Crystal & Space group & Method & Absorption of a small sphere in water (400 to 700 nm) [μm²/μm³] & Absorption of a small sphere in water (700 to 1350 nm) [μm²/μm³] \\
\hline
Ti10Ge3As3 & P-62m & r²SCAN & 17 & 4.9 \\